DFT results

r²SCAN+rVV10 run on amorphous HfO2 with 6.7 OH per nm², reaction C4H7O2* + H2O → nPrCOOH + OH* at a full inhibitor layer of butanoic acid (bound by nPrCOOH + OH* → C4H7O2* + H2O; 5.0 per nm²), 1.19 nm² cell (remark: one patch of a glass that a learned potential made; the saddle covers only an earlier part of the step; the saddle may be that of another motion; the top comes before the co-reactant splits) finished: H-O distance at the transition state (a bond that the reaction forms) = 1.73 Å, O-Hf distance at the transition state (a bond that the reaction forms) = 2.33 Å, O-H distance at the transition state (a bond that the reaction breaks) = 0.98 Å, lower bound on the transition state's imaginary frequency = 52 cm-1
transition-state theory on optB88-vdW//r²SCAN+rVV10 run on O-terminated TiN(111) with 1 ML O on the sites of the next N layer and H on 1/3 of the O atoms, H2O adsorbed on a full inhibitor layer of trimethoxy(propyl)silane (bound by Si(nPr)(OMe)3 + H* → SiC5H13O2* + CH4O; 1.8 per nm²), 1.62 nm² supercell, gas pressure 10 Pa (remark: r2SCAN+rVV10 missed its lab check on layers' densities and losses) finished: log10 of the equilibrium fractional coverage by the intact molecule, ignoring reactions (250 °C) = -4.9